We ran r2SCAN+rVV10 on TlPaOS2 in P4/nmm and found that its heat of formation is -1.94 eV/atom.
We ran GGA-PBE on L21 Fe$_2$TaAl and found that its heat of formation is -0.45 eV/atom.
We ran r2SCAN meta-GGA on Li2GeIrO6 in Pnn2 and found that its heat of formation is -1.52 eV/atom.
When CrVO4-type TlPO$_4$ is calculated with GGA-PBEsol, the heat of formation is -1.66 eV/atom.
We ran r2SCAN meta-GGA on WFeSi in #63 and found that its heat of formation is -0.26 eV/atom.
When Sr$_{12}$(O$_2$)$_{13}$ in #2 is calculated with r2SCAN meta-GGA, the heat of formation is -1.96 eV/atom.
We ran r2SCAN+rVV10 on Tl$_3$ZnBr$_5$ in #140 and found that its heat of formation is -0.99 eV/atom.
When Pd$_6$Ge$_2$P in #174 is calculated with r2SCAN meta-GGA, the heat of formation is -0.51 eV/atom.
When Ag$_2$LaO$_4$ in #88 is calculated with GGA-PBE, the heat of formation is -1.31 eV/atom.
We ran r2SCAN meta-GGA on LaEuSi$_4$ in #119 and found that its heat of formation is -0.64 eV/atom.
When HfNi4Al8 in I4/mmm is calculated with r2SCAN meta-GGA, the heat of formation is -0.58 eV/atom.
When MnCo2As in I-4 is calculated with r2SCAN meta-GGA, the heat of formation is -0.06 eV/atom.
We ran GGA-PBE on CsMn$_4$F$_{12}$ in #146 and found that its heat of formation is -2.53 eV/atom.
When TaNi3 in Pm-3m is calculated with r2SCAN meta-GGA, the heat of formation is -0.17 eV/atom.
We ran r2SCAN+rVV10 on BiSeBr in #62 and found that its heat of formation is -0.63 eV/atom.
When Au$_2$IBr in #101 is calculated with r2SCAN+rVV10, the heat of formation is -0.07 eV/atom.